First-principles data

Crystal & System & Method & Remark & Result \\
\hline
(0001) face of bare cobalt & ordered monolayer of the amine C6H7N (R-NH2 → RNH2*, R = phenyl), molecules packed at 4.76 per nm², 2 to a cell & rev-vdW-DF2 & - & mean number of bonds to the surface 1 per molecule; mean bond length from the molecule's N to the surface's Co 2.20 Å \\
bare Cu(111) & ordered monolayer of the carboxylic acid C7H6O2 (R-COOH → RCOO* + ½ H2, R = phenyl), 4.55 molecules per nm², 2 per cell & rev-vdW-DF2 & - & mean number of bonds to the surface 2 per molecule; mean bond length from the molecule's O to the surface's Cu 1.99 Å \\
clean Cu$_{2}$O(111) surface & ordered monolayer of the phosphonic acid C6H2F5O3P (R-PO(OH)2 → RPO3H* + H*, R = pentafluorophenyl, H* on a surface anion), molecules packed at 2.15 per nm², 2 to a cell & rev-vdW-DF2 & a non-stoichiometric surface may be more stable; a proton has passed between the heads, so the equation gives their average form; includes a rearrangement of the surface & mean number of bonds to the surface 2 per molecule; mean bond length from the molecule's O to the surface's Cu 1.94 Å \\
pristine m-HfO$_{2}$(001) & ordered monolayer of the carboxylic acid C7H6O2 (R-COOH → RCOO* + H*, R = phenyl, H* on a surface anion), molecules packed at 3.79 per nm², 2 to a cell & rev-vdW-DF2 & includes a rearrangement of the surface & mean number of bonds to the surface 3 per molecule; mean bond length from the molecule's O to the surface's Hf 2.33 Å \\
(0001)-oriented α-Al$_{2}$O$_{3}$ with a hydroxylated surface (15.3 bridging OH sites/nm²) & ordered monolayer of the aminosilane C10H17NSi (O-H* + R-SiMe2(NMe2) → O-SiMe2R* + HNMe2, R = phenyl), molecules packed at 3.41 per nm², 2 to a cell & rev-vdW-DF2 & includes a rearrangement of the surface & mean number of bonds to the surface 1 per molecule; mean bond length from the molecule's Si to the surface's O 1.69 Å \\
(0001) face of bare ruthenium & ordered monolayer of the thiol C12H10S (R-SH → RS* + ½ H2, R = biphenyl-4-yl), molecules packed at 3.97 per nm², 2 to a cell & rev-vdW-DF2 & - & mean number of bonds to the surface 3 per molecule; mean bond length from the molecule's S to the surface's Ru 2.33 Å \\
(110) face of bare molybdenum & ordered monolayer of the thiol C12H10S (R-SH → RS* + ½ H2, R = biphenyl-4-yl), molecules packed at 4.77 per nm², 2 to a cell & rev-vdW-DF2 & - & mean number of bonds to the surface 3 per molecule; mean bond length from the molecule's S to the surface's Mo 2.45 Å \\
bare Au(111) & ordered monolayer of the phosphonic acid C6H7O3P (R-PO(OH)2 → RPO3H* + ½ H2, R = phenyl), 4.58 molecules per nm², 2 per cell & rev-vdW-DF2 & without the herringbone reconstruction & mean number of bonds to the surface 2 per molecule; mean bond length from the molecule's O to the surface's Au 2.27 Å \\
(2×1)-reconstructed Si(100) surface with each dimer atom capped by a single H & ordered monolayer of the alkene C4H8 (Si-H* + R-CH=CH2 → Si-CH2CH2R*, R = ethyl), molecules packed at 3.38 per nm², 2 to a cell & rev-vdW-DF2 & - & mean number of bonds to the surface 1 per molecule; mean bond length from the molecule's C to the surface's Si 1.91 Å \\
pristine m-WO$_{3}$(001) & ordered monolayer of the carboxylic acid C3H6O2 (R-COOH → RCOO* + H*, R = ethyl, H* on a surface anion), molecules packed at 3.69 per nm², 2 to a cell & rev-vdW-DF2 & protons moved, so the layer isn't quite the equation's product & mean number of bonds to the surface 1 per molecule; mean bond length from the molecule's O to the surface's W 2.23 Å \\
clean TiN(100) surface & ordered monolayer of the carboxylic acid C3H6O2 (R-COOH → RCOO* + ½ H2, R = ethyl), molecules packed at 3.74 per nm², 1 to a cell & rev-vdW-DF2 & - & mean number of bonds to the surface 2 per molecule; mean bond length from the molecule's O to the surface's Ti 2.08 Å \\